First-principles data

Formula; Symmetry; System; Method; Remark; Result
Pt3SSe9Ti2; No. 156; -; optB88-vdW; doubtful; density of states within about 0.4 eV of the Fermi level 0.312 states/eV per atom
CPbSiSn; No. 156; at 2 GPa; rev-vdW-DF2; -; density of states within about 0.4 eV of the Fermi level 0.349 states/eV per atom
CGe2Si9; No. 156; +1.6% equibiaxial strain in (0001); PBE+D3; -; "density of states within about 0.4 eV of the Fermi level 0.080 states/eV per atom; energy relative to the unstrained cell 6.280 meV/atom; mean in-plane stress, positive in tension 3.154 GPa"
C3Ge4Si4Zr3; No. 160; -; r2SCAN meta-GGA; -; density of states within about 0.4 eV of the Fermi level 0.402 states/eV per atom